Computed values

With vdW-DF-cx, we obtain for trigonal CdHg₂Zn₃S₆ in P3m1 a harmonic mean of the directional hole effective masses of 0.247 m_0.